With HSE06 on r²SCAN geometries, we obtain for a Ga atom (bonded to 4 O; to 5 O without the defect; 2.66 Å from the defect) at an O vacancy holding two H (charge +2; as one H on metal and a hydroxyl; the missing O was bonded to 2 In and 2 Ga; nearest metals Ga at 1.9 Å, Ga at 2.4 Å, In at 2.5 Å, In at 3.0 Å and In at 3.4 Å) in amorphous In-Ga-Zn oxide (In:Ga:Zn = 2:3:1) (remark: such values missed their lab check; a learned potential made the glass) a gallium-71 quadrupolar coupling C_Q of -13.3 MHz.

With PBEsol on r²SCAN geometries, we obtain for Cr on Ni's site in Ni3Si (Pm-3m) (remark: not checked against measurements) a dissolution energy of Cr with elemental bulk Cr and Ni as reference states of 1.05 eV.

With rev-vdW-DF2, we obtain for the band of the antisymmetric W-F stretch of F bonded to W (one mode per cell) at the reacting site after the step WF5* → WF4* + F* (earlier: WF6 dissociates at its bond to F) on pristine Ru(0001) (1.0 nm² cell) (remark: not checked against measurements; the product may have lower forms) an IR intensity per cell from the dynamic dipole normal to the surface of 1.2 km/mol.

Calculations on the initial complex of WH2Cl3 with AlH3 on the gas-phase ligand-exchange pathway to WH3Cl2 + AlH2Cl (doublet) with PBE0-D3(BJ)//ωB97X-D3(BJ) (remark: not checked against measurements; a structure keeps a stray imaginary mode; strong spin-orbit coupling is left out) yield a 298 K enthalpy referenced to the isolated reactants of -124.2 kJ mol⁻¹.

Calculations on an N atom (in C8H24N4Ta; bonded to 2 C and Ta; one of 4 alike) of the adsorbed product of the step O-H* + Ta(NMe2)5 → O-Ta(NMe2)4* + HNMe2 on (010) β-Ga2O3 hydroxylated to 5.8 bridging and 5.8 terminal OH/nm² (coverage 0.73 per nm²) with PBEsol ΔSCF on r²SCAN+rVV10 geometries (remark: not checked against measurements; the product may have lower forms) yield a N 1s BE shift, ref. N bonded to 2 C and Ta in gaseous Ta(NMe2)5, averaged over 5 such atoms of -0.72 eV.

With LAK on r²SCAN geometries, we obtain for a Zn atom (bonded to 4 O; 3.19 Å from the defect) at an O vacancy (charge 0; the missing O was bonded to 4 Zn; nearest metals Zn at 1.7 Å, Zn at 1.8 Å, Zn at 1.9 Å, Zn at 2.1 Å and Zn at 3.2 Å) in amorphous indium-zinc oxide (1:5 In:Zn) (remark: such values missed their lab check; a learned potential made the glass; it may ionize in a larger cell) a ⁶⁷Zn quadrupole coupling constant (C_Q) of 11.7 MHz.

Calculations on Pb substituting for Si at an undissociated 60° dislocation in silicon (Fd-3m, #227) (Burgers vector 1/2⟨110⟩, line along ⟨110⟩, glide plane (111), core structure: glide set, with a 5/7 ring and its core atoms paired along the line, one defect per 15.4 Å of line) with r²SCAN yield a shortest interatomic distance from Pb in the bulk crystal (charge state 0) of 2.58 Å, a net charge on the lead atom from Löwdin population analysis, for the bulk defect with total charge 0 of 0.08 e and a bulk defect relaxation volume (q = 0) of 14.3 Å^3.

Calculations on the aqueous reaction Si(CH3)2(OSiH3)(C(CH3)3) + HF → SiF(CH3)2(C(CH3)3) + SiH3(OH) (undissociated molecules at 1 mol/L in pure water, no explicit solvent) with LC-ωPBE-D3(BJ)/SMD//B3LYP-D4 (remark: checked against only a few measurements; the continuum hydrates HF too weakly) yield a G(products) − G(reactants) at 25 °C of -32.7 kJ mol⁻¹.

With GGA-PBEsol, we obtain for the band of the O-H stretch of OH bonded to Si (one mode per cell) at the reacting site before the step O-SiMe3* + SiH2(NEt2)2 → O-SiH2(NEt2)* + SiMe3(NEt2) (earlier: SiMe3(NMe2) binds at O-H and loses NMe2 as HNMe2) on hydroxylated α-cristobalite SiO2(101) (single silanols, 4.9 OH/nm²) (1.6 nm² cell) (remark: such values missed their lab check in r2SCAN+rVV10) a vibrational frequency in the harmonic approximation of 3652 1/cm.

With PBEsol ΔSCF on r²SCAN+rVV10 geometries, we obtain for a C atom (bonded to 3 H and C; 2.1 Å above the adsorbate-free surface's top heavy atom; one of 2 alike) of intact adsorbed AlEt3 on bare m-HfO2(001) surface (coverage 0.95 per nm²) (remark: not checked against measurements; the surface is metastable, as it has a lower form; at best metastable, as a reacted form is lower) a C 1s CLS (zero at C attached to 3 H and C in gas-phase AlEt3) of -0.62 eV.

With harmonic transition-state theory on optB88-vdW//rev-vdW-DF2, we obtain for dissociation of adsorbed Al(C2H5)Cl2 into adsorbed AlCl2 and C2H5 on the (101) surface of θ-CuAl2, Al/Cu-terminated (remark: the same calculation in rev-vdW-DF2 missed its lab check on barriers) a log10(k1/s⁻¹), forward step, T = 200 °C of 3.6, a log10(k1/s⁻¹), forward step, T = 300 °C of 5.2, a log10(k1/s⁻¹), forward step, T = 400 °C of 6.3, a 300 °C reverse rate constant per site at unit coverages, log10(k/s⁻¹) of 6.7 and a log10 of the reactive sticking coefficient at 300 °C of 0.0.

With HSE06 ΔSCF on r²SCAN geometries, we obtain for a complex of a substitutional Nb impurity at the Zr site and a substitutional Hf impurity at the Zr site in monoclinic zirconia (P21/c, #14) (charge +1, atom: Nb with 7 O at 1.92 to 2.28 Å, part of the defect) (remark: such values missed their lab check, which had only other elements) a Nb 3d XPS chemical shift vs. Nb on the Zr site (q = +1) of -0.01 eV.

With HISS, we obtain for a complex of a Si monovacancy and a substitutional P impurity at the Si site in 4H-silicon carbide (P63mc, #186) (on the hexagonal site of Si and the quasi-cubic site of Si, net spin 3 μB at charge 0 and 2 μB at charge -1, in a metastable form at charge -1) (remark: the spin is unsure; such values missed their lab check) a lattice relaxation energy in charge state 0, starting from the relaxed structure of charge state -1 of 0.42 eV, a Huang–Rhys factor in charge state 0, starting from the geometry of charge state -1 of 6.1, a 1D effective phonon energy ħΩ, charge 0, 0/-1 CCD of 61 meV, a lattice relaxation energy in charge state -1, starting from the relaxed structure of charge state 0 of 0.34 eV, a Huang–Rhys factor in charge state -1, starting from the geometry of charge state 0 of 5.0 and a 1D effective phonon energy ħΩ, charge -1, 0/-1 CCD of 60 meV.

With HSE06, we obtain for a near-interface O_i at the Al0.25Ga0.75N(0001)/Al2O3 interface (5.9 Å into the Al0.25Ga0.75N from interface 1, the Ga face, (0001), of Al0.25Ga0.75N against Al2O3, bonded to 1 Al + 3 Ga at charge +2, bonded to 1 Al + 2 Ga at charge -2) (remark: one site in one model; its depth differs with its charge; this method missed its lab check) an E(0/-2) − EV, with EV of Al0.25Ga0.75N of 3.01 eV, a (0/-2) charge transition level below the CBM of Al0.25Ga0.75N of 0.71 eV, an Et − Ev (0/-2), a-Al2O3 of 3.21 eV and a CTL (0/-2) depth below the a-Al2O3 CBM of 2.23 eV.

With harmonic transition-state theory on RPBE//rev-vdW-DF2, we obtain for the reaction Al(CH3)F2* → AlF2* + CH3* on Pt(111) (remark: a bond is so stretched that an adsorbate may be little more than its pieces) a log10(k1/s⁻¹), forward step, T = 200 °C of 12.3, a log10(k1/s⁻¹), forward step, T = 300 °C of 12.4 and a log10(k1/s⁻¹), forward step, T = 400 °C of 12.4.

Calculations on AlClF2* → AlF2* + Cl* on the Al-terminated NiAl(100) surface with optB88-vdW//rev-vdW-DF2 (remark: the same calculation in rev-vdW-DF2 missed its lab check) yield an activation energy (Ea) relative to the adsorbed reactant state of 0.28 eV and an ETS − E(gas-phase reactant) of -2.52 eV.

With r²SCAN, we obtain for the B atom at the Σ3 twist boundary on the (110) plane of bcc W (most stable interstitial site, one solute atom per 0.85 nm²) (remark: this method missed its lab check) an energy change on moving the solute from an interstitial site in bulk W to the segregation site of -1.66 eV.

With r²SCAN with HSE06 band edges, we obtain for a substitutional Nb impurity at the B site in cubic boron arsenide (F-43m, #216) (in the growth that favours it most, with chemical potentials relative to the elements of -1.86 eV for Nb and -0.24 eV for B) (remark: the defect may not keep this charge in a larger cell; not checked against measurements) a formation energy at the VBM for charge state -3 of 12.02 eV.

Calculations on adsorbed SiHCH3 splitting into adsorbed CH3 and SiH on tetragonal MoSi2(110) with Mo/Si termination with RPBE//rev-vdW-DF2 (remark: not checked against measurements) yield an energy of reaction with all species adsorbed separately of 0.79 eV.

With r²SCAN, we obtain for an H atom (neighbours Zn at 1.68 Å (which has 3 O), In at 1.95 Å (4 O); nearest O at 2.85 and 2.93 Å) at an O vacancy holding two H (charge +2; as one H on metal and a hydroxyl; the missing O was bonded to 2 In and 2 Zn; nearest metals Zn at 1.9 Å, In at 2.4 Å, Zn at 2.7 Å, In at 2.7 Å and Zn at 3.1 Å) in amorphous In-Zn oxide (In:Zn = 1:2) (remark: such values missed their lab check, which had only other elements; a learned potential made the glass) a C_Q(²H) of 0.041 MHz and a η (EFG) of 0.76.

With RPBE on rescaled r²SCAN geometries, we obtain for a freestanding (100) thin film (t = 0.66 nm) of tantalum nitride (Fm-3m, #225) (3 atomic layers, 300 K, current along [001]) (remark: not checked against measurements) a width-normalised Sharvin conductance GSh/W of 14.3 G₀/nm, a ballistic conductance per unit area of 1.66 ×10¹⁵ S/m², a bulk-normalized ballistic conductance per area of 1.14 and a conductivity ratio σ/σ_bulk assuming equal, constant relaxation times of 0.781.

With r²SCAN+rVV10, we obtain for one He atom in amorphous GeO2 network (at one cell's bottleneck, in a ring of 8 Ge and 8 O atoms, centred 1.98 Å from the nearest atom of the undisturbed glass, closest contact He to O 2.28 Å) (remark: not checked against measurements; a learned potential made the glass) a bottleneck energy of the easiest permeation path through the glass, relative to the permeant in vacuum of 0.42 eV, an Ea for diffusion (highest transition state on the easiest route through the glass vs. the most stable site) of 0.47 eV and a zero-point contribution to the permeation barrier of 0.05 eV.

Calculations on a substitutional Be impurity at the Bi site in Aurivillius-phase strontium bismuth tantalate (Cmc21, #36) with r²SCAN with HSE06 band edges (remark: the host's gap is unsure; the carriers probably lie mostly on the host's atoms; this method missed its lab check) yield a (-/3+) level relative to the valence band maximum of 1.10 eV and a (-/3+) level's depth below the conduction band minimum of 2.67 eV.

With PBEsol ΔSCF on r²SCAN geometries, we obtain for a complex of a substitutional Ta impurity at the Hf site and a substitutional Ga impurity at the Hf site in ordered Hf0.5Zr0.5O2 (Pc, #7) (polar orthorhombic phase, Hf and Zr in alternate (001) planes, charge -2, atom: Ga with 5 O at 1.99 to 2.47 Å, part of the defect) (remark: such values missed their lab check, which had only other elements) a Ga 2p XPS chemical shift vs. Ga on the Hf site (q = -1) of -1.66 eV.

With DD-r²SCAN + one-dimensional multiphonon theory with HSE06 coupling, we obtain for a complex of a N monovacancy and a substitutional P impurity at the N site in hexagonal gallium nitride (net spin 0 μB at charge +3 and 1 μB at charge +2) (remark: one charge is never the lowest (negative U); from an extrapolated curve; other routes probably dominate; such values missed their lab check badly, and real capture can be far faster) a direct multiphonon electron capture cross-section at 300 K, charge state +3 of 1.9e-24 cm².

With r²SCAN + T-matrix and Boltzmann transport, we obtain for a substitutional Zn dopant in carbon (Fd-3m, #227) (neutral, 2 unpaired electrons, 1e20 defects/cm³) (remark: this method missed its lab check; leaves out scattering by the defect's spin or reorientation; rough, as its spin state depends on the k-points) a mean defect-induced phonon scattering rate at 4 THz of 510 ns⁻¹, a mean defect-induced phonon scattering rate at 6 THz of 100 ns⁻¹, a mean defect-induced phonon scattering rate at 8 THz of 330 ns⁻¹, a mean defect-induced phonon scattering rate at 12 THz of 300 ns⁻¹, a mean defect-induced phonon scattering rate at 16 THz of 160 ns⁻¹ and a mean defect-induced phonon scattering rate at 24 THz of 130 ns⁻¹.

With PBEsol ΔSCF on r²SCAN+rVV10 geometries, we obtain for a surface Ir atom (bonded to 9 Ir, and to Cl and Mo of the adsorbate; 0.1 Å above the adsorbate-free surface's top heavy atom) beside the adsorbed product of the step MoCl4* → MoCl3* + Cl* (earlier: MoCl5 dissociates at its bond to Cl) on bare Ir(111) (coverage 0.98 per nm²) (remark: its lab check passed, but had no case like this; the product may have lower forms) an Ir 4f7/2 core-level binding energy (CLBE, Fermi-level reference, aligned to one measured peak) of 60.61 eV and a XPS chemical shift of Ir 4f7/2 from the substrate component of -0.20 eV.

Calculations on the reaction In (adatom) + Si (top layer) → In (top layer) + Si (adatom) (an adatom's exchange into the top layer) on clean Si(001)-2×1 with +1.5% in-plane biaxial strain (2.44 nm² cell) with rev-vdW-DF2//r²SCAN+rVV10 (remark: not checked against measurements; its electronic state is in doubt) yield a ΔrE of 0.77 eV.

Calculations on H2 adsorbed on Ni-terminated δ-Ni2Si(100) (axes b < a < c) precovered with 5.7 SiCl per nm² (1.05 nm² cell) with r²SCAN+rVV10//rev-vdW-DF2 (remark: the same calculation in rev-vdW-DF2 missed its lab check on clean surfaces) yield an adsorption energy (negative values indicate binding) of -0.42 eV and a shift in adsorption energy vs. the clean surface (positive if weaker) of 0.31 eV.

With r²SCAN+rVV10, we obtain for the reaction Y* + B(CH3)3(g) → [1 B in Y's place]* + Y(CH3)3(g) at a top Y atom (originally bonded to 5 O) on clean Y2O3(111) surface of the bixbyite phase (1.94 nm² cell) (remark: not checked against measurements) a reaction energy for the conversion step of 6.21 eV.

Calculations on the recoil ejection of GaF from the surface of initially bare amorphous InGaZnO4, with O replaced by 2 F at 0.9 per nm² (kick along the outward normal to the group GaF as a whole with ligands that it shared with its neighbours, which has 3 Ga-O, 1 Ga-F and 1 F-In bonds to the surface and whose Ga lies 1.48 Å below the highest atom, 1.16 nm² cell at 0 K) with r²SCAN (remark: a learned potential made the glass) yield a pre-recoil average Bader net charge of the fluorine atoms bonded to it of -0.79 e, a pre-recoil average Bader net charge of the indium atoms bonded to it of 1.85 e and a pre-recoil average Bader net charge of the oxygen atoms bonded to it of -1.25 e.

Calculations on a substrate-free ZrO2 film 6 cation layers thick, cut parallel to the (111) plane of the monoclinic P21/c crystal (bare, doped with 1 Ge for Zr per 49 Å² cell, dopants in the second cation layer) with LDA on r²SCAN+rVV10 geometries (remark: the same calculation in r2SCAN+rVV10 missed its lab check) yield an E_seg(Ge) vs. slab center, negative means segregation is favored of -0.388 eV per Ge.